DFT results

B₄Bi₃Br₅(001) surface in P1 was studied in r2SCAN+rVV10 (remark: may be polar), where its specific surface energy equals 0.29 J/m^2. Within r²SCAN, Ba₂LaPd₄Y in Pm is found to have an incompressibility of 48 GPa.